Calculated properties

## clean Cu(111) vs. methylated amorphous SiO2 as a proxy for SiOCH, with Si-CH3 and OH densities of 2.8 and 1.4 nm⁻², initial uptake of pentakis(dimethylamido)tantalum after the inhibitor butanethiol (100 Pa; a full layer wherever it stays), precursor gas at 10 Pa
transition-state theory on r2SCAN+rVV10 (no better than guessing on published processes) results
remark: this method missed its lab check on sticking probabilities; first steps on ideal surfaces, not a film's selectivity; one patch of a glass that a learned potential made; the limits are for a further step that takes 1 s or no time; the slab may have a lower form; this approach missed its lab check on selectivity; uptake on Cu(111) is rough
lower limit of log10 of the uptake-rate ratio Cu(111)/SiOCH at 150 °C: -48.2
lower limit of log10 of the uptake-rate ratio Cu(111)/SiOCH at 250 °C: -42.6
upper bound for the uptake rate on Cu(111) relative to that on SiOCH, as log10, at 150 °C: -40.6
upper bound for the uptake rate on Cu(111) relative to that on SiOCH, as log10, at 250 °C: -33.9